Simulation summary

CuSnZnO3 [P4mm, No. 99] / rev-vdW-DF2 / mass density: 5.422 g/cc / average nearest-neighbor distance: 2.025 angstrom / unit-cell parameter a: 3.878 angstrom / lattice parameter c: 12.04 angstrom / Cu-site bond length averaged over the 4 nearest neighbours: 1.964 angstrom
MoCoSi2 [P4/mmm, No. 123] / PBE / mass density: 7.011 g/cc / average nearest-neighbor distance: 2.500 angstrom / unit-cell parameter a: 2.943 angstrom / lattice parameter c: 5.771 angstrom / Mo-site bond length averaged over the 14 nearest neighbours: 2.740 angstrom
Mo2Al [Fm-3m, No. 225] / PBE / mass density: 6.846 g/cc / average nearest-neighbor distance: 2.583 angstrom / unit-cell parameter a: 5.966 angstrom / Al-site bond length averaged over the 8 nearest neighbours: 2.583 angstrom
Mg2ZnO3 [P6_3/mmc, No. 194] / r2SCAN / mass density: 4.042 g/cc / average nearest-neighbor distance: 2.007 angstrom / unit-cell parameter a: 3.476 angstrom / lattice parameter c: 12.72 angstrom
Bi3AsSe3 [R3m, No. 160] / r2SCAN / mass density: 6.567 g/cc / average nearest-neighbor distance: 2.508 angstrom / unit-cell parameter a: 10.95 angstrom / lattice parameter c: 6.857 angstrom / Bi-site bond length averaged over the 14 nearest neighbours: 3.905 angstrom
SnSO5 [Pnma, No. 62] / PBE / mass density: 3.509 g/cc / average nearest-neighbor distance: 1.603 angstrom / unit-cell parameter a: 11.70 angstrom / lattice parameter b: 5.434 angstrom / lattice parameter c: 6.869 angstrom / Sn-site bond length averaged over the 6 nearest neighbours: 2.068 angstrom
AuNiPdSn [P3m1, No. 156] / PBEsol / mass density: 11.29 g/cc / average nearest-neighbor distance: 2.507 angstrom / unit-cell parameter a: 3.989 angstrom / lattice parameter c: 5.133 angstrom / Ni-site bond length averaged over the 8 nearest neighbours: 2.519 angstrom
InBAs2 [P-4m2, No. 115] / PBEsol / mass density: 5.696 g/cc / average nearest-neighbor distance: 2.272 angstrom / unit-cell parameter a: 3.736 angstrom / lattice parameter c: 5.755 angstrom / As-site bond length averaged over the 2 nearest neighbours: 2.172 angstrom
BaSrNb2O6 [P4/mmm, No. 123] / PBEsol / mass density: 6.345 g/cc / average nearest-neighbor distance: 2.189 angstrom / unit-cell parameter a: 5.728 angstrom / lattice parameter c: 4.041 angstrom / Nb-site bond length averaged over the 6 nearest neighbours: 2.024 angstrom
hexagonal barium chloride / PBE+D3(BJ) / mass density: 3.980 g/cc / average nearest-neighbor distance: 3.142 angstrom / unit-cell parameter a: 8.066 angstrom / lattice parameter c: 4.626 angstrom / shortest interatomic distance involving Ba: 3.046 angstrom; vs expt.: a = 8.113, c = 4.675 Å (hexagonal); BaCl2 (Pnma): density 3.86 g/cm³ (anhydrous)
FePt2Pd [P4/mmm, No. 123] / PBEsol (remark: not the ground state) / mass density: 16.14 g/cc / average nearest-neighbor distance: 2.717 angstrom / unit-cell parameter a: 3.850 angstrom / lattice parameter c: 3.834 angstrom / Pd-site bond length averaged over the 12 nearest neighbours: 2.719 angstrom
BaPbZr2O6 [P4/mmm, No. 123] / PBEsol / mass density: 7.148 g/cc / average nearest-neighbor distance: 2.251 angstrom / unit-cell parameter a: 4.168 angstrom / lattice parameter c: 8.330 angstrom / Pb-site bond length averaged over the 12 nearest neighbours: 2.941 angstrom